Al(CH3)* dissociation into Al* and CH3* on Mo(321)
functional: RPBE//rev-vdW-DF2
activation barrier from the adsorbed reactant: 0.20 eV

reaction Ru(CH2CHCHCH2)(PhEt)* → Ru(CH2CHCHCH2)* + PhEt* on Ru(0001) precovered with 3.8 NH per nm², 1.59 nm² cell, PhEt: ethylbenzene
functional: RPBE//rev-vdW-DF2
remark: the reactant is unbound in this method, so this means little; the top lies below the separated reactants or products
activation barrier from the adsorbed reactant: -0.05 eV

surface reaction HCOOH(ads) → HCO(ads) + OH(ads) on CO-covered Rh(111) (9.9 CO per nm²), simulation cell of 1.01 nm² in the surface plane
functional: RPBE//rev-vdW-DF2
remark: the barrier may be too high, as the path starts above the reactants' lowest state; the reactant is unbound in this method, so this means little
activation barrier from the adsorbed reactant: 1.96 eV